DFT results

Task: estimate the r2SCAN+rVV10 result for Zn$_7$AlOF$_{15}$ (space group Pmm2, No. 25).
Answer: hole self-trapping energy 1.42 eV and depth of the self-trapped hole's level 2.94 eV

Q: What does r2SCAN+rVV10 give for Ac2IrN3 (space group Immm)?
A: The net moment is 0.00 μB per atom.